Calculated properties

A V_Cs (q = 0) center in Cs2TaBr6 (Fm-3m, cubic) (36-atom cell) was studied in LDA, where its density of states within about 0.4 eV of the Fermi level equals 0.779 states/eV per atom.
Within r2SCAN, IrAsTe (P2_1/c, monoclinic) is found to have a shortest distance between two atoms of 2.473 Å.